Formula & Case & Functional & Remark & Result \\
\hline
amorphous Si$_{0.5}$B$_{0.35}$P$_{0.15}$O$_{1.9}$ & - & r²SCAN+rVV10 & a learned potential made the glass & mean Z*_B 2.31 e; mean Z*_O -1.56 e; mean Z*_P 3.45 e; mean Z*_Si 3.29 e \\
amorphous Sn51Zn22W20Ga7 oxide & - & r²SCAN+rVV10 & a learned potential made the glass; this method failed its lab check; its conductivities tend to be low & Allen–Feldman κ at 100 K 0.389 W m⁻¹ K⁻¹; Allen–Feldman κ at 150 K 0.511 W m⁻¹ K⁻¹; Allen–Feldman κ at 200 K 0.594 W m⁻¹ K⁻¹; Allen–Feldman κ at 250 K 0.653 W m⁻¹ K⁻¹; Allen–Feldman κ at 400 K 0.747 W m⁻¹ K⁻¹; Allen–Feldman κ at 500 K 0.777 W m⁻¹ K⁻¹ \\
amorphous Ge$_{48}$Se$_{27}$Te$_{25}$ & - & r²SCAN with HSE06's shift & a learned potential made the glass; this method failed a lab check: Tauc gap, between like materials & calculated Tauc bandgap E$_g$ 0.621 eV \\
amorphous SiCaBO$_x$N$_y$ (Si:Ca:B = 70:24:6, O:N = 84:16) & - & r²SCAN+rVV10 & a learned potential made the glass & harmonic phonon specific heat at 100 K 0.268 J/g·K; harmonic phonon specific heat at 150 K 0.418 J/g·K; harmonic phonon specific heat at 200 K 0.543 J/g·K; harmonic phonon specific heat at 250 K 0.645 J/g·K; harmonic phonon specific heat at 300 K 0.730 J/g·K; harmonic phonon specific heat at 400 K 0.857 J/g·K \\
amorphous Ga$_{29}$Ge$_{13}$Se$_{58}$ & - & r²SCAN+rVV10 & a learned potential made the glass; this method failed its lab check; its conductivities tend to be low & Allen–Feldman κ at 100 K 0.189 W m⁻¹ K⁻¹; Allen–Feldman κ at 150 K 0.208 W m⁻¹ K⁻¹; Allen–Feldman κ at 200 K 0.216 W m⁻¹ K⁻¹; Allen–Feldman κ at 250 K 0.221 W m⁻¹ K⁻¹; Allen–Feldman κ at 400 K 0.226 W m⁻¹ K⁻¹; Allen–Feldman κ at 500 K 0.227 W m⁻¹ K⁻¹ \\
amorphous N-Si (42.9 at.% Si, balance N) & As dopant on a N site (As$_\text{N}$), site-to-site average & HSE06 & this method failed its lab check in oxides; a learned potential made the glass & (+/0) defect level above the top of the valence band 0.51 eV; (+/0) defect level below the bottom of the conduction band 3.70 eV \\
amorphous As$_{26}$Ge$_{40}$Se$_{34}$ & - & r²SCAN+rVV10 & a learned potential made the glass; this method failed its lab check; its conductivities tend to be low & κ$_{AF}$(300 K) 0.204 W m⁻¹ K⁻¹; coefficient of thermal diffusivity at 300 K 0.137 mm²/s \\
amorphous Al$_{0.53}$Ba$_{0.47}$O$_{1.265}$ & - & r²SCAN+rVV10 & a learned potential made the glass; this method failed its lab check; its conductivities tend to be low & κ$_{AF}$(300 K) 0.596 W m⁻¹ K⁻¹; coefficient of thermal diffusivity at 300 K 0.322 mm²/s \\